Computed values

[transition-state theory on HSE06-D3(BJ)//r2SCAN+rVV10] Si(100)-(2×1) passivated with one F per dimer atom (two per dimer), etch step F2(g) → F (on a further Si and a further Si) + F (on its neighbour Si), with the surface's Si-Si parted (the first reaction of F2 near the Ge-Si dimer bond of (*Si)2(*SiF)GeF; Ge in place of the reacting Si atom), surface unit cell of 1.18 nm² (remark: r2SCAN+rVV10 missed its lab check on barriers; another bond may react more easily): log10 of the reaction rate per free site (s⁻¹) from the gas at 1 Torr and 25 °C = -0.4, log10 of the reaction rate per free site (s⁻¹) from the gas at 1 Torr and 250 °C = 1.0, log10 of the reaction rate per free site (s⁻¹) from the gas at 1 Torr and 600 °C = 1.9
[transition-state theory on r2SCAN+rVV10] amorphous SiO2 with a surface OH density of 4.1 nm⁻², etch step (*O)3SiF + COF2(g) → (*O)2SiF2 + *OCOF (COF2 breaking the Si-O back bond), site: Si, initial bonds: F 1.58 Å, O 1.60 Å, O 1.61 Å, O 1.63 Å, bond broken: 1.63 Å, cell area: 1.45 nm² (remark: this method missed its lab check on barriers; one patch of a glass that a learned potential made; one site of one small amorphous model; the reference surface relaxed to a lower form; the surface is metastable, as it has a lower form): log10 of the reaction rate per free site in s⁻¹ from the gas phase at 1 Torr and 25 °C = -22.9, log10 of the reaction rate per free site in s⁻¹ from the gas phase at 1 Torr and 250 °C = -12.9, log10 of the reaction rate per free site in s⁻¹ from the gas phase at 1 Torr and 600 °C = -7.3, log10 of the rate constant in s⁻¹ for passage from the adsorbed state through the TS at 25 °C = -20.0, log10 of the rate constant in s⁻¹ for passage from the adsorbed state through the TS at 250 °C = -6.8, log10 of the rate constant in s⁻¹ for passage from the adsorbed state through the TS at 600 °C = 0.3